Formula & Symmetry & Case & Functional & Remark & Result \\
\hline
cubic ZrAgZn2 & Fm-3m & (110) face, 11.3 Å slab & TM & - & vacuum work function 4.3 eV \\
orthorhombic Y3CTe & Cmcm & (100) face, 7.6 Å slab & r2SCAN & - & vacuum work function 3.0 eV \\
hexagonal CsLuTe2 & P6_3/mmc & (11-20) face, 4.4 Å slab & HSE06 & - & ionisation energy 5.2 eV \\
tetragonal Ni8Cu & I4/mmm & - & PBEsol & - & electronic density of states near the Fermi level (within about 0.2 eV) 1.713 states/eV per atom; DOS spin polarization near E_F -78.78 %; Hill-averaged shear modulus G_H 98.49 GPa; VRH-averaged elastic modulus E 257.6 GPa; C11 383.2 GPa; C12 103.3 GPa \\
Hf3N & R-3c & - & LDA & - & electronic density of states near the Fermi level (within about 0.4 eV) 0.677 states/eV per atom \\
trigonal NbWSiC3 & P3m1 & neutral vacant W site (Va_W), periodic cell with 24 atoms & PBEsol & doubtful: the average over energy may be far from the value at the Fermi level itself, and can even change the other way & electronic density of states near the Fermi level (within about 0.4 eV) 0.438 states/eV per atom \\
tetragonal K2PdF4 & P4/mmm & neutral vacant Pd site (Va_Pd), periodic cell with 28 atoms & HSE06 & - & calculated energy gap between occupied and unoccupied states 0.499 eV; total magnetic moment per cell 2 μB; maximum atom-resolved spin moment 0.412 μB \\
AgAl & P4/nmm & (100) surface, 7.1 Å film & r²SCAN+D3(BJ)+SOC & - & vacuum work function 4.0 eV \\
orthorhombic MnCo3PtNi3 & Pmm2 & - & vdW-DF2 & - & electronic density of states near the Fermi level (within about 0.4 eV) 1.436 states/eV per atom; DOS spin polarization near E_F -14.69 %; maximum atom-resolved spin moment 2.607 μB \\
tetragonal Mg5PtZn4 & P4/mmm & Al substitutional on Mg (Al_Mg) (next to 6 Mg and 8 Zn), site fraction 1/20 & MVS & doubtful & electronic density of states near the Fermi level (within about 0.4 eV) 0.267 states/eV per atom \\
GeSiO4 & Cmmm & (010) surface, 9.2 Å film & LDA & - & surface energy 1.5 J m-2 \\
trigonal Pd2AuAgSn4 & P-3m1 & - & GAM & - & electronic density of states near the Fermi level (within about 0.2 eV) 0.365 states/eV per atom \\
PtNi2Si4 & R-3m & (11-20) surface, 3.7 Å film & SCAN+rVV10 & - & vacuum work function 5.2 eV \\
cubic Cs4HF3 & Pm-3m & Cl substitutional on F (Cl_F), site fraction 1/12 & HSE06 & - & calculated max. energy gap near E_F 3.997 eV; calculated energy gap between occupied and unoccupied states 3.997 eV \\
cubic Fr3IrF6 & Fm-3m & - & PBEsol & - & C11 76.12 GPa; C12 13.10 GPa; C44 -3.24 GPa \\
hexagonal Y3Sc3RhPb2 & P-62m & - & r2SCAN & - & theoretical density 6.636 g cm⁻³; mean distance to the closest neighbouring atom 2.991 Å; a 7.890 Å; cell parameter along the c axis 4.266 Å; mean Pb–neighbor distance (9 nearest neighbors) 3.187 Å \\